According to TPSS, SnC (#186) (uniaxial strain ∥ [11-20]: +1.6%) has a me* of 0.06 m_e.
According to HSE06, Ru3CoAgAl4 (#42) (+3.6% biaxial (001) strain at constant perpendicular cell length) has a magnetic moment of 0.33 μ_B/atom.
According to PBEsol+DMFT, Fe5CoNi2 (#139) has a theoretical energy gap of 0.00 eV.
According to r2SCAN, CaCu2O3 (#59) has a longest O–neighbour distance in the first coordination sphere of 2.039 Å.
According to HSE06, Pb3Sn2CdTe6 (#12) (at p = 1 GPa) has a longest Cd–neighbour distance in the first coordination sphere of 3.084 Å and a ΔV/V of -2.166 %.
According to HSE06, Fe3CoN4 (#215) has a theoretical energy gap of 0.00 eV.
According to PBEsol, Ti8CoIr (P21/m) (+1.5% shear strain between [001] and [100]) has a near-Fermi-level density of states (DOS, window half-width ≈ 0.4 eV) of 1.265 states/eV per atom, an E_strained − E_unstrained of 0.685 meV atom⁻¹ and a stress in shear of 0.961 GPa.
According to PBEsol, Ru13Sn3 (#221) (keeping the Fe13Sn3 lattice) has a magnetic moment of 0.12 μ_B/atom.
Experiment gives unstrained Lu2O3 (cubic, Ia-3) a band gap of 5.8 eV. According to HSE06, Lu2O3 (#164) (keeping the Tb2O3 lattice) has a theoretical minimum direct energy gap of 5.193 eV.
At the r2SCAN-L level, Ti6Ge2Pt (#189) shows a near-Fermi-level density of states (DOS, window half-width ≈ 0.2 eV) of 0.960 states/eV per atom.
According to LAK, Mn2CoSn (F-43m) (at 10 GPa) has a near-Fermi-level density of states (DOS, window half-width ≈ 0.2 eV) of 0.323 states/eV per atom, a mean Fermi speed of 5.700 10⁵ m/s, a spin polarization P close to the Fermi level of -9.34 % and a maximum site-projected spin moment of 3.791 μ_B.
According to PBEsol, MgAgAs-type TiPtGe has a mean atomic volume of 17.2 Å^3/atom.
At the LDA level, Zn2SeTe (R3m) shows a mean atomic volume of 24.1 Å^3/atom.
At the r2SCAN level, Ti12CO3N2 (#35) shows a theoretical energy gap of 0.00 eV.
At the WC level, Ba2Au4Zn3Ga (#115) (remark: doubtful: it includes the strain energy of another functional's geometry) shows a formation energy per atom of -0.52 eV atom⁻¹.
At the PBEsol level, Fe2CoAl2Ga2 (#69) (-3% (001) biaxial strain) shows a mean atomic volume of 12.4 Å^3/atom.